{"formula": "a single Sn adatom at a B step (with a triangular microfacet) of Pt(111)", "xc": "transition-state theory on RPBE with PBEsol's prefactor", "remark": "the same calculation in r2SCAN+rVV10 missed its lab check on barriers; the program warned about an electronic state", "k_edge per path for hopping along the step foot (T = 25 °C) [s⁻¹]": 1.1e+07, "k_edge per path for hopping along the step foot (T = 100 °C) [s⁻¹]": 1.2e+08, "k_edge per path for hopping along the step foot (T = 250 °C) [s⁻¹]": 1.8e+09, "k_edge per path for hopping along the step foot (T = 400 °C) [s⁻¹]": 7.9e+09}
{"formula": "bare Rh(100) following hydrogen adsorption, 13.9 × 10¹⁴ cm⁻² H added", "case": "1.15 nm² slab cell", "xc": "r2SCAN+rVV10", "remark": "its electronic state is in doubt; r2SCAN+rVV10's magnetism here may be an artefact", "pre-modification mean Bader charge of surface Rh that becomes bonded to 2 added H [e]": -0.04, "⟨q_Bader⟩ after modification, surface Rh coordinated by 2 added H [e]": 0.13, "initial mean bond distance to back-bonded Rh neighbours, intact bonds, for surface Rh that takes up 2 added H [angstrom]": 2.650, "mean Rh–Rh back-bond length after modification, intact back bonds of surface Rh bonded to 2 added H [angstrom]": 2.663}
{"formula": "wurtzite GaN alloyed with Cr at 8.33% of the cation sites", "case": "zero stress, one Ga₄₄Cr₄N₄₈ special quasirandom structure (SQS)", "xc": "HSE", "remark": "not checked against measurements", "a-axis length [angstrom]": 3.193, "lattice constant c [angstrom]": 5.175}
{"formula": "(0001)-oriented WZ GaN between two shorted LaNiO₃(001) electrodes terminated by NiO₂ planes", "case": "8 cation monolayers thick, cubic perovskite LaNiO₃ strained to fit the film, single domain", "xc": "PBEsol with a finer k-mesh on r2SCAN+rVV10 geometries", "remark": "the same calculation in r2SCAN+rVV10 missed its lab check; an electrode reconstructed; an interface reacted; sensitive to spin; includes any change in the interface's bonding", "change in electron barrier height on polarisation reversal (pointing away from the electrode minus towards it) [eV]": 0.06}
{"formula": "amorphous In-Ga oxide (In:Ga = 2:1)", "case": "metal with a share of the trapped electrons at an O vacancy (charge 0)", "xc": "LAK on r2SCAN geometries", "remark": "such values missed their lab check, which had only other elements; a learned potential made the glass; some sites may ionize in a larger cell; some sites aren't minima in HSE06; some sites include a lasting rearrangement of the glass", "¹¹⁵In NMR quadrupolar coupling magnitude abs(C_Q), averaged over 40 In sites [MHz]": 218, "minimum magnitude of the ¹¹⁵In quadrupolar coupling constant C_Q over 40 In sites [MHz]": 31, "¹¹⁵In nuclear quadrupole coupling constant C_Q (absolute value, maximum over 40 indium sites) [MHz]": 401, "standard deviation (1σ) of the magnitude of the ¹¹⁵In quadrupolar coupling constant C_Q over 40 In sites [MHz]": 91, "mean magnitude of the ¹¹⁵In quadrupolar coupling constant C_Q over the 5 sites coordinated by 3 O [MHz]": 288, "mean magnitude of the ¹¹⁵In quadrupolar coupling constant C_Q over the 16 sites coordinated by 4 O [MHz]": 234}
{"formula": "a-Ta₂O₅ functionalized with OH at 4.7 groups/nm²", "case": "surface Ta atom (bonded to 6 O, and to O of the adsorbate; 3.7 Å below the adsorbate-free surface's top heavy atom) beside the adsorbed product of the step O-Hf(C5H5)(NMe2)2* + H2O → O-Hf(C5H5)(NMe2)(OH)* + HNMe2 (earlier: HfCp(NMe2)3 binds at O-H and loses NMe2 as HNMe2), adsorbate coverage of 0.79 per nm²", "xc": "PBEsol ΔSCF on r2SCAN+rVV10 geometries", "remark": "its lab check passed, but had no case like this; one small patch, and a learned potential made the glass; the surface is metastable, as it has a lower form; its calibration, in a metal, may not carry over; the product may have lower forms; less sure for a transition metal in a compound", "Ta 4f7/2 core ionization energy (relative to the vacuum level of the surface with no adsorbate, calibrated using one experimental peak) [eV]": 30.39}
{"formula": "clean GaN(0001) with N adatoms, strained by −1.5% in its plane", "case": "reaction 2 N (adatoms) → N2(g) (desorption of a group V dimer) at two adatoms in neighbouring hollows (bare N and bare N), not counting the cost of moving one adatom there from the 2×2 pattern, 1.02 nm² cell", "xc": "RPBE//r2SCAN+rVV10", "remark": "not checked against measurements; a spin crossing wasn't calculated; a structure isn't fully relaxed; its electronic state is in doubt; the forward barrier counts from a state in which a bond has already changed; the path was followed in a higher electronic state", "Ea (relative to an intermediate) [eV]": 2.84}
{"formula": "the reaction SiHCl3* → SiHCl2* + Cl* on Si-terminated PtSi(011) (axes b < a < c) precovered with 15.8 Si per nm²", "case": "1.58 nm² cell", "xc": "harmonic transition-state theory on RPBE//rev-vdW-DF2", "remark": "the surface itself rearranges; the layer rearranges into a lower form than its reference; the layer rearranges into a higher form than its reference, and a lower one may exist; the search may have missed a lower arrangement of the layer; the saddle is mainly another motion than the bond's breaking", "300 °C reverse rate constant per site at unit coverages, log10(k/s⁻¹)": -3.8}
{"formula": "Ta(NtBu)(NEt2)3 adsorbed on a free monolayer of WSe2", "case": "molecular adsorption, coverage 0.66 nm⁻²", "xc": "rev-vdW-DF2//r2SCAN+rVV10", "remark": "not checked against measurements", "adsorption energy (negative if bound) [eV]": -0.92}
{"formula": "tetragonal SrTiO₃", "sg": "I4/mcm", "case": "vanadium dopant on a Ti site, charge 0, spin 1/2, about C1 symmetry, nucleus: O with 1 V at 1.75 Å, 1 Ti at 2.19 Å and 2 Sr at 2.70 to 2.73 Å, 1.75 Å from the atom with the most spin", "xc": "HSE", "remark": "some of the distortion may be the host's own", "¹⁷O HFC principal value Aii (lowest in magnitude) [MHz]": 3.41, "intermediate-magnitude principal value of the ¹⁷O hyperfine tensor [MHz]": 8.92, "¹⁷O principal hyperfine coupling constant (largest in magnitude) [MHz]": 9.14, "core-polarisation term of the isotropic ¹⁷O HFCC [MHz]": -7.78}
{"formula": "Si", "sg": "Fd-3m", "case": "periodically ordered alloy containing 1 N_Si per 16 Si lattice sites, charge-neutral Si₁₅N cell with R3m symmetry, sheared on the (111) plane in the [11-2] direction, remaining stresses relaxed to zero", "xc": "RPBE", "remark": "the structure may change to another form before the highest stress; the cell distorts with no load, and only one orientation of that was followed", "shear stress based on instantaneous area at a shear strain γ of 33.7% [GPa]": 4.76, "shear stress based on instantaneous area at a shear strain γ of 37.2% [GPa]": 4.40}
{"formula": "aqueous cleavage of the Si-O bond of Si(OH)2-O in the ring Si(OH)2O(SiH2O) (a cluster model of strained SiO2) by F⁻ with NH4⁺", "case": "associative mechanism, 3 additional explicit waters, preformed etchant complex at 1 mol/L", "xc": "DLPNO-CCSD(T)/CBS//B3LYP-D4 plus ωB97M-V/SMD solvation", "remark": "this method missed its lab check", "Gibbs energy of activation at 25 °C taken as the largest increase from the reactants or any preceding minimum [kJ mol⁻¹]": 25.3, "lg(k/s⁻¹) per bond from Eyring theory at 25 °C and c(preassociated etchant) = 1 mol/L": 8.4}
{"formula": "an O vacancy near the interface of SiO2 on the polar faces of 4H-SiC (model 4)", "case": "5.1 Å into the amorphous SiO2 from interface 1, the Si face, (0001), of 4H-SiC against SiO2, total charge 0, reaction: Si-Si + a free H atom → Si• + H-Si, or a bridge of H", "xc": "RPBE", "remark": "one path at one site in one model; may include a change elsewhere in the stack; the start is hardly a minimum; not checked against measurements", "ΔEIS vs. the neutral site and an isolated H atom [eV]": 0.19}
{"formula": "BF₃ adsorbed on the hydroxylated (0001) surface of wurtzite ZnO with 5.6 bridging OH per nm²", "case": "molecular adsorption, coverage 0.92 nm⁻²", "xc": "HSE06-D3//r2SCAN+rVV10", "remark": "not checked against measurements; the slab has an unscreened polarization field; a bond of the surface opens", "adsorption energy (negative if bound) [eV]": -2.45}
{"formula": "hydrolysis of Si(CH₂CH₂CF₃)(CH₃)₂-OSiH₃ at the Si-O bond by H2O with H₃PO₄ as helper, in water (cluster model of a silylated oxide or low-k film)", "case": "direct reaction in 1 M etchant without forming an adduct, 3 extra explicit solvent waters", "xc": "LC-ωPBE-D3(BJ)/SMD//B3LYP-D4", "remark": "this method missed its lab check", "relative Gibbs energy of the pre-reactive complex (25 °C, separated reactants as zero) [kJ mol⁻¹]": 23.0, "free-energy barrier from the separated reactants for forming one Si–O bond and cleaving another Si–O bond with 2 hydrogen transfers at 25 °C [kJ mol⁻¹]": 104.2, "relative Gibbs energy of the post-reaction complex (25 °C, separated reactants as zero) [kJ mol⁻¹]": 36.9}
{"formula": "Co", "sg": "P63/mmc", "case": "(40-43) surface, unreconstructed, terrace ending in a close pair of planes, vicinal to (10-11), second lowest-energy edge termination in PBEsol, whose least coordinated atom is Co with 6 neighbours", "measured": "Co (phase not stated): mean surface energy 1.95 J/m² (at melting point)", "xc": "r2SCAN+rVV10 on rescaled PBEsol geometries", "remark": "not checked against measurements; a single point with large forces left, so relaxing it would change the energy", "specific surface energy [J/m^2]": 3.0}
{"formula": "the gas-phase dissociative ionization e⁻ + WCl5(NHtBu) → WCl5⁺ + NHtBu + 2 e⁻", "xc": "B2GP-PLYP-D3(BJ)//ωB97X-D3(BJ)", "remark": "not checked against measurements", "thermochemical threshold Eth(0 K) [eV]": 10.95}
{"formula": "gas-phase RuHCl(CO)₃ + AlH₃ ligand-exchange product complex before dissociation into RuH₂(CO)₃ and AlH₂Cl", "case": "2S+1 = 1", "xc": "PBE0-D3(BJ)//ωB97X-D3(BJ)", "remark": "not checked against measurements", "enthalpy change from the free reactants at 298 K [kJ mol⁻¹]": -285.9}
{"formula": "Si–O bond-breaking reaction of the OH⁻ anion with the hafnium silicate cluster SiF₃-OHf(OH)₃ in water", "case": "3 extra explicit H2O, [etchant] = 1 M, associative pathway", "xc": "PBE0-D3(BJ)/SMD//B3LYP-D4", "remark": "this method missed its lab check; includes the metal's uptake of water; the metal may hold too few waters; forms with a further bridge, which can be much lower, were left out", "relative Gibbs energy of intermediate 3 (adduct, 25 °C, separated reactants = 0) [kJ mol⁻¹]": -69.8, "Gibbs free energy of the fourth transition state (Si-O bond cleavage) relative to the separated reactants at 25 °C [kJ mol⁻¹]": -37.5, "relative Gibbs energy of the post-reaction complex (25 °C, separated reactants as zero) [kJ mol⁻¹]": -70.0}
{"formula": "diffusion of the interstitial N along the coincidence interface of Al-terminated θ-CuAl2(001) with TiN(001)", "case": "1:4 coincidence cell, rotation angle 0°, TiN strained by 0.3% and 0.3%", "xc": "r²SCAN", "remark": "this method missed its lab check; an idealized interface", "migration activation energy Ea,m parallel to [010] [eV]": 1.88, "migration activation energy Ea,m parallel to [-100] [eV]": 1.88, "lowest activation energy for migration along the boundary minus that in the bulk [eV]": 0.11, "migration barrier in the easiest direction minus the bulk's, plus the segregation energy [eV]": 0.13}
{"formula": "Pca2₁ Hf₀.₅Zr₀.₅O₂:C (1.56% anion-site substitution, 1.56% of O sites vacant for charge compensation)", "case": "zero stress, one Hf₁₆Zr₁₆CO₆₂ special quasirandom structure (SQS)", "xc": "HSE", "remark": "not checked against measurements", "computed band gap Eg (counting any defect levels) [eV]": 3.8}
{"formula": "GaP", "sg": "F-43m", "case": "Zn_Ga at the Ga core of the 30° Shockley partial dislocation, Burgers vector 1/6⟨112⟩, line along ⟨110⟩, glide plane (111), core structure: glide set, with its core atoms paired along the line, one defect per 15.4 Å of line", "xc": "r²SCAN", "remark": "this method missed its lab check in Si; includes the potential of a charged line, which depends on the cell", "binding energy to the dislocation (positive = attractive) at a Fermi level 0.42 eV above the VBM [eV]": 0.95, "binding energy to the dislocation (positive = attractive) at a Fermi level 1.47 eV above the VBM [eV]": -0.01}
{"formula": "4H-SiC", "case": "B-Mg pair (B(C)–Mg(Si)), on the quasi-cubic site of C and the quasi-cubic site of Si, net spin 1 μB at charge -2 and 0 μB at charge -3", "xc": "HISS", "remark": "the pair isn't bound at some charges; such values missed their lab check", "vertical absorption energy for exciting an electron from the defect at charge -3 to the conduction band [eV]": 0.60, "Eem for hole capture at q = -3 (vertical, if radiative) [eV]": 3.08}
{"formula": "wurtzite AlN", "sg": "P63mc", "case": "Li on Al's site next to Si on Al's site, charge 0, spin 1/2, about C1 symmetry, nucleus: Al with 4 N at 1.86 to 1.92 Å, 1.88 Å from the atom with the most spin", "xc": "HSE", "²⁷Al quadrupolar coupling constant [MHz]": -4.59, "nuclear quadrupole coupling asymmetry η": 0.54, "Voronoi spin population of the atom [electrons]": -0.001, "s-orbital spin population in the atom's PAW sphere [electrons]": -0.003, "l = 1 component of the spin population in the atom's PAW sphere [electrons]": -0.005, "d-projected spin magnetization within the atom's PAW sphere [electrons]": 0.004}
{"formula": "HfO₂/SiO₂/Si(001)", "case": "O atom (bonded to 1 Si at 1.66 Å and 2 Hf at 2.11 to 2.28 Å; 4.7 Å from the defect's centre; 0.4 Å into the amorphous SiO2 from the SiO2/HfO2 interface nearest the channel's upper face) at an O vacancy (charge 0; 0.5 Å into the amorphous SiO2 from the SiO2/HfO2 interface nearest the channel's upper face) in a stack", "xc": "PBEsol ΔSCF on HSE06 geometries", "remark": "atoms' shifts narrowly missed their lab check; one small model of the interface; a final state kept from drawing electrons into an empty level; without the defect, a final state kept from drawing electrons into an empty level", "defect-induced shift in the O 1s binding energy of the same atom [eV]": 1.13, "ΔEB^initial(O 1s) vs. the same atom without the defect [eV]": 1.23, "screening part of the defect-induced O 1s core-level shift (same atom, with vs. without the defect) [eV]": -0.10}
{"formula": "alpha-Ga₂O₃", "sg": "R-3c", "case": "Ni at an interstitial site (Niᵢ), defect charge +2, spin moment 2 μB, concentration 1·10²⁰ cm⁻³, neglecting scattering by free electrons and holes", "xc": "PBEsol (partly with r2SCAN force constants) + T-matrix and Boltzmann transport", "remark": "the same calculation in r2SCAN missed its lab check on dopants that give free carriers; the defect's scattering is probably a little low; leaves out scattering by the defect's spin or reorientation", "300 K lattice thermal conductivity k⊥c [W/(m K)]": 12.2, "lattice contribution to the thermal conductivity in the c direction at room temperature [W/(m K)]": 12.7}
{"formula": "Ga-Zn-O in the amorphous phase (Ga:Zn at. ratio 2:1)", "case": "Zn atom (bonded to 4 O; 3.95 Å from the defect) at an O vacancy (charge +2; the missing O was bonded to 2 Ga and 1 Zn; nearest metals Ga at 2.1 Å, Zn at 2.1 Å, Ga at 2.5 Å, Zn at 2.8 Å and Ga at 3.1 Å)", "xc": "HSE06 on r2SCAN geometries", "remark": "such values missed their lab check; a learned potential made the glass; includes a lasting rearrangement of the glass", "QCC C_Q for Zn-67 [MHz]": -20.0}
{"formula": "homogeneous gas-phase silylation step Co(CH₂CHCH₂)(CO)₃ + Si₂Cl₆ → Co(SiCl₃)(CO)₃ + SiCl₃CH₂CHCH₂", "xc": "transition-state theory with Eckart tunneling on PW6B95-D3(BJ)//ωB97X-D3(BJ)", "remark": "not checked against measurements; part of the path wasn't followed, so the barrier may be higher", "log10(k∞/cm³ molecule⁻¹ s⁻¹) at 100 °C": -36.6, "log10(k∞/cm³ molecule⁻¹ s⁻¹) at 200 °C": -32.3, "log10(k∞/cm³ molecule⁻¹ s⁻¹) at 300 °C": -29.4, "log10(k∞/cm³ molecule⁻¹ s⁻¹) at 400 °C": -27.4}
{"formula": "Ga-Zn-O in the amorphous phase (Ga:Zn at. ratio 1:2)", "case": "O atom (bonded to 2 Ga and 1 Zn; 1.77 Å from the defect) at interstitial H (charge -1; as a hydroxyl; nearest metals Zn at 2.4 Å, Ga at 2.6 Å, Zn at 2.6 Å, Ga at 2.6 Å and Zn at 3.0 Å)", "xc": "r²SCAN", "remark": "not checked against measurements; a learned potential made the glass; metals trap two of the electrons, and in HSE06 such forms are almost never as stable as charge +1; without the cell's charged background, about 0.2 eV higher per unit of positive charge; with the core hole its sign may differ", "ΔEB(O 1s, initial state) with respect to the pristine-film O average [eV]": 0.29, "change in the atom's initial-state O 1s binding energy on introducing the defect [eV]": 0.16}
{"formula": "Cl at the asymmetric 61.9° grain boundary (1 -5 5)/(-7 -1 1) (Σ17) in fluorite CoSi2", "case": "lowest arrangement found, 3.96 solute atoms per nm²", "xc": "RPBE", "remark": "not checked against measurements; the solute changed the boundary's structure; counted from an added atom in the bulk, though it's lower there on a host's site; a lower structure may exist", "segregation energy from an interstitial site in bulk CoSi2 (negative if bound) (mean per solute atom) [eV]": -2.32}
{"formula": "α-quartz SiO₂(10-10) surface with 7.6 vicinal silanols/nm²", "case": "those unreacted O-H bonds that were held in place (9 per cell) around the step O-H* + SiMe3(NMe2) → O-SiMe3* + HNMe2, 1.3 nm² per periodic cell", "xc": "finite-field PBEsol", "remark": "not checked against measurements; the product may have lower forms; each bond is taken as a local mode", "integrated molar absorption coefficient summed over their IR stretching bands (after the step, field normal to the surface) [km/mol]": 57}
{"formula": "a-InGaZnO (In:Ga:Zn = 3:1:2)", "case": "Zn atom (neighbours O at 1.91, 2.01 and 2.05 Å; H at 1.67 Å; nearest metal Zn at 2.66 Å; 1.67 Å from the defect) at an O vacancy with one H 4.0 Å away (charge -1; as H on metal; the missing O was bonded to 2 In and 2 Zn; the metals nearest to the vacant site are In at 1.3 Å, In at 1.7 Å, In at 2.8 Å, Zn at 3.8 Å and Ga at 3.8 Å)", "xc": "LAK on r2SCAN geometries", "remark": "such values missed their lab check; a learned potential made the glass; metals trap two of the electrons, and in HSE06 such forms are almost never as stable as charge +1; the sign means little, as η is near 1", "QCC C_Q for Zn-67 [MHz]": -21.8, "asymmetry parameter of the nuclear quadrupole interaction": 0.99}